DFT results

Within DFT-r2SCAN, N on O's site in amorphous In-Ga-Zn oxide (In:Ga:Zn = 2:3:1) (charge 0, with N bonded to Ga at 1.87 Å, In at 2.17 Å, In at 2.22 Å, Ga at 2.24 Å) (remark: a learned potential made the glass) is found to have a Bader charge q$_{Bader}$ of that N of -1.22 e.